Calculated properties

We ran r2SCAN on Sm2SiO4Se (Pbcm) (at 600 K) and found that its phonon thermal conductivity (κ_ph) is 1.6 W/m·K, its isotopically pure κ_ph is 1.6 W/m·K, its κ_ph with boundary scattering for 100 nm grains is 1.4 W/m·K, its thermal diffusivity due to phonons is 0.61 mm²/s, its heat capacity at constant volume (C_v) is 2.55 MJ/(m³ K) and its heat-capacity-weighted mean anharmonic linewidth relative to frequency (%) is 3.4.